{"formula": "gas-phase reaction POCl3 → POCl2 + Cl", "xc": "a collision-limit estimate on PBE0-D3(BJ)", "remark": "not checked against measurements", "log10 of an upper bound on the high-pressure rate constant in s⁻¹ (200 °C)": -21.2, "log10 of an upper bound on the high-pressure rate constant in s⁻¹ (300 °C)": -14.4, "log10 of an upper bound on the high-pressure rate constant in s⁻¹ (400 °C)": -9.6}
{"formula": "the gas-phase reaction SnMe3(nPr) → SnMe3 + nPr", "xc": "a collision-limit estimate on PBE0-D3(BJ)", "remark": "not checked against measurements", "log10 of an upper bound on the high-pressure rate constant in s⁻¹ (200 °C)": -9.8, "log10 of an upper bound on the high-pressure rate constant in s⁻¹ (300 °C)": -4.6, "log10 of an upper bound on the high-pressure rate constant in s⁻¹ (400 °C)": -1.0}
{"formula": "gas-phase reaction CrBr3 → CrBr2 + Br", "xc": "a collision-limit estimate on ωB97M-V//PBE0-D3(BJ)", "remark": "not checked against measurements", "log10 of an upper bound on the high-pressure rate constant in s⁻¹ (200 °C)": -5.2, "log10 of an upper bound on the high-pressure rate constant in s⁻¹ (300 °C)": -1.3, "log10 of an upper bound on the high-pressure rate constant in s⁻¹ (400 °C)": 1.4}
{"formula": "the gas-phase reaction SiMe3F → SiMe3 + F", "xc": "a collision-limit estimate on ωB97M(2)//PBE0-D3(BJ)", "remark": "not checked against measurements", "log10 of an upper bound on the high-pressure rate constant in s⁻¹ (200 °C)": -56.0, "log10 of an upper bound on the high-pressure rate constant in s⁻¹ (300 °C)": -43.2, "log10 of an upper bound on the high-pressure rate constant in s⁻¹ (400 °C)": -34.2}
{"formula": "gas-phase reaction WO2H2 → WO2H + H", "xc": "a collision-limit estimate on PBE0-D3(BJ)", "remark": "not checked against measurements", "log10 of an upper bound on the high-pressure rate constant in s⁻¹ (200 °C)": -19.1, "log10 of an upper bound on the high-pressure rate constant in s⁻¹ (300 °C)": -12.7, "log10 of an upper bound on the high-pressure rate constant in s⁻¹ (400 °C)": -8.3}
{"formula": "gas-phase reaction SiEt(OMe)3 → Si(OMe)3 + Et", "xc": "a collision-limit estimate on PBE0-D3(BJ)", "remark": "not checked against measurements", "log10 of an upper bound on the high-pressure rate constant in s⁻¹ (200 °C)": -21.0, "log10 of an upper bound on the high-pressure rate constant in s⁻¹ (300 °C)": -13.8, "log10 of an upper bound on the high-pressure rate constant in s⁻¹ (400 °C)": -8.8}
{"formula": "gas-phase reaction ZnMe(dmae) → ZnMe + dmae", "case": "dmae: 2-dimethylaminoethoxo", "xc": "a collision-limit estimate on CCSD(T)//PBE0-D3(BJ)", "remark": "not checked against measurements", "log10 of an upper bound on the high-pressure rate constant in s⁻¹ (200 °C)": -29.8, "log10 of an upper bound on the high-pressure rate constant in s⁻¹ (300 °C)": -21.2, "log10 of an upper bound on the high-pressure rate constant in s⁻¹ (400 °C)": -15.2}
{"formula": "the gas-phase reaction [ZnMe(SH)]2 → 2 ZnMe(SH)", "xc": "a collision-limit estimate on CCSD(T)//PBE0-D3(BJ)", "remark": "not checked against measurements", "log10 of an upper bound on the high-pressure rate constant in s⁻¹ (200 °C)": 9.9, "log10 of an upper bound on the high-pressure rate constant in s⁻¹ (300 °C)": 11.4, "log10 of an upper bound on the high-pressure rate constant in s⁻¹ (400 °C)": 12.4}
{"formula": "gas-phase reaction Nb(NtBu)Et3 → Nb(NtBu)Et2 + Et", "xc": "a collision-limit estimate on ωB97M-V//PBE0-D3(BJ)", "remark": "not checked against measurements", "log10 of an upper bound on the high-pressure rate constant in s⁻¹ (200 °C)": -10.3, "log10 of an upper bound on the high-pressure rate constant in s⁻¹ (300 °C)": -5.1, "log10 of an upper bound on the high-pressure rate constant in s⁻¹ (400 °C)": -1.4}
{"formula": "gas-phase reaction TeHMe → TeMe + H", "xc": "a collision-limit estimate on ωB97M-V//PBE0-D3(BJ)", "remark": "not checked against measurements; spin-orbit coupling is treated only roughly", "log10 of an upper bound on the high-pressure rate constant in s⁻¹ (200 °C)": -13.2, "log10 of an upper bound on the high-pressure rate constant in s⁻¹ (300 °C)": -8.1, "log10 of an upper bound on the high-pressure rate constant in s⁻¹ (400 °C)": -4.5}
{"formula": "gas-phase reaction PCl2(NHtBu) → PCl2 + NHtBu", "xc": "a collision-limit estimate on r²SCAN-D4//PBE0-D3(BJ)", "remark": "not checked against measurements", "log10 of an upper bound on the high-pressure rate constant in s⁻¹ (200 °C)": -12.8, "log10 of an upper bound on the high-pressure rate constant in s⁻¹ (300 °C)": -7.1, "log10 of an upper bound on the high-pressure rate constant in s⁻¹ (400 °C)": -3.1}
{"formula": "gas-phase reaction Zn(tBu)2 → Zn(tBu) + tBu", "xc": "a collision-limit estimate on ωB97M(2)//PBE0-D3(BJ)", "remark": "not checked against measurements", "log10 of an upper bound on the high-pressure rate constant in s⁻¹ (200 °C)": -6.8, "log10 of an upper bound on the high-pressure rate constant in s⁻¹ (300 °C)": -2.1, "log10 of an upper bound on the high-pressure rate constant in s⁻¹ (400 °C)": 1.3}